HfN2Zn(20-21) (P3m1); DFT-r2SCAN; surface energy 1.77 J m⁻²
Ga5Mn2(310) (P4/mbm); DFT-r2SCAN; surface energy 0.99 J m⁻²
LiMoO4Rb(11-1) (Cc); DFT-r2SCAN; surface energy 0.34 J m⁻²
AuBa2Bi(331) (Fm-3m); DFT-r2SCAN; surface energy 0.46 J m⁻²
CoFe(02-21) (R-3m); DFT-r2SCAN; surface energy 2.46 J m⁻²
Al4CaFe(001) (Pmma); DFT-r2SCAN; surface energy 1.02 J m⁻²
Cd2MgS3(310) (Cmc2_1); DFT-r2SCAN; surface energy 0.49 J m⁻²
AuCl(001) (I4_1/amd); r2SCAN+rVV10; surface energy 0.24 J m⁻²
Cu2GaAlS4 (I-4), (102) surface; DFT-r2SCAN; surface energy 0.67 J m⁻²
Fe3Ni8(010) (C2/m); DFT-r2SCAN; surface energy 2.60 J m⁻²
CsGd2CuTe4 (C2/m), (20-1) surface; DFT-r2SCAN (remark: may be polar); surface energy 0.39 J m⁻²
19H-CSi(01-12); DFT-r2SCAN (remark: may be polar); surface energy 3.57 J m⁻² [lab value: CSi (phase not stated): mean surface energy = 2.8 J/m² (ceramic)]
I6KNa2Y(10-17) (R3); r2SCAN+rVV10 (remark: perhaps lowered by a distortion); surface energy 0.21 J m⁻²
P2Pt(100) (C2/c); DFT-r2SCAN; surface energy 1.10 J m⁻²
β-C2NiO4(012); r2SCAN+U; surface energy 0.40 J m⁻²
Fe7Mn(110) (I4/mmm); DFT-r2SCAN; surface energy 2.12 J m⁻²
GaHfRh(10-11) (P-62m); DFT-r2SCAN; surface energy 1.85 J m⁻²
pyrochlore O7Ti2Y2(100); DFT-r2SCAN; surface energy 1.76 J m⁻²
Ba4F6O(111) (P-42m); DFT-r2SCAN; surface energy 0.36 J m⁻²
AuBe(201) (P2_13); DFT-r2SCAN; surface energy 1.30 J m⁻²
beta-BiKS2(10-14); DFT-r2SCAN; surface energy 0.24 J m⁻²
Al2CS (I-42d), (101) surface; DFT-r2SCAN (remark: may be polar); surface energy 1.83 J m⁻²
elpasolite AlH6LiNa2(100); DFT-r2SCAN; surface energy 0.48 J m⁻²
LaV3O9 (C2221), (100) surface; DFT-r2SCAN; surface energy 0.38 J m⁻²
Fe9LaSi4(114) (I4/mcm); DFT-r2SCAN; surface energy 1.92 J m⁻²
MoSSe(0001) (P-3m1); r2SCAN+rVV10; surface energy 0.18 J m⁻²
GeS4Tl4(11-1) (Cc); DFT-r2SCAN; surface energy 0.10 J m⁻²
Ba3PSb2(10-12) (P-62m); DFT-r2SCAN; surface energy 0.62 J m⁻²
GeSc2Te4(100) (C2/m); DFT-r2SCAN; surface energy 0.15 J m⁻²
Mg3Ni8U(0001) (R3m); DFT-r2SCAN; surface energy 1.81 J m⁻²
Cl3LiPb(110) (Cmcm); r2SCAN+rVV10; surface energy 0.36 J m⁻²
BiCa2MnO6(011) (P2_1/c); DFT-r2SCAN; surface energy 0.70 J m⁻²